Simulation summary

Within DFT-r2SCAN, Ag2HgTiO4 (P-3m1) (remark: doubtful: it includes the strain energy of another functional's geometry) is found to have a formation energy of -1.07 eV atom⁻¹. Within PET-OMat-S (machine-learned potential), ordered CGe2.5Si2.5 (P3m1) is found to have a formation energy of 0.39 eV atom⁻¹. Within DFT-PBEsol, ordered Zn0.5Cd0.5Se0.75Te0.25 (P3m1) is found to have a formation energy of -0.53 eV atom⁻¹. ordered W0.5Mo0.5SeTe (P3m1) was studied in DFT-r2SCAN (remark: doubtful: it includes the strain energy of another functional's geometry), where its formation energy equals -0.42 eV atom⁻¹. W2Ni3Co3 (Amm2) was studied in DFT-PBE (remark: doubtful: it includes the strain energy of another functional's geometry), where its formation energy equals -0.06 eV atom⁻¹. K2BiAsSnS6 (P3) was studied in DFT-PBEsol (remark: doubtful: it includes the strain energy of another functional's geometry), where its formation energy equals -0.65 eV atom⁻¹. Within DFT-PBE, CuGe2SnO5 (P3m1) (remark: doubtful: it includes the strain energy of another functional's geometry) is found to have a formation energy of -0.92 eV atom⁻¹. Within DFT (LDA), PbSiCSn (P3m1) (remark: doubtful: it includes the strain energy of another functional's geometry) is found to have a formation energy of 0.49 eV atom⁻¹. GaSbTe3 (Cc) was studied in SevenNet-l3i5 (machine-learned potential), where its formation energy equals -0.16 eV atom⁻¹. Within DFT-PBE, ordered CoNiGe0.5Si1.5 (Pm) is found to have a formation energy of -0.45 eV atom⁻¹. Within DFT-r2SCAN, C15 TaCo2 (Fd-3m) (remark: doubtful: it includes the strain energy of another functional's geometry) is found to have a formation energy of -0.11 eV atom⁻¹. RuCuAl2 (P4mm) was studied in DFT-PBEsol, where its formation energy equals -0.49 eV atom⁻¹. Ga2NAs (Cm) was studied in DFT-PBEsol, where its formation energy equals -0.18 eV atom⁻¹. Sb2SeTe2 (C2/m) was studied in PET-OMAD-S+D3(BJ) (machine-learned potential), where its formation energy equals -0.13 eV atom⁻¹. ordered PbHf0.5Ti0.5O3 (P4mm) was studied in DFT-r2SCAN, where its formation energy equals -2.65 eV atom⁻¹. Ag2SnCSiO7 (P21/m) was studied in DFT-PBE (remark: doubtful: it includes the strain energy of another functional's geometry), where its formation energy equals -1.33 eV atom⁻¹.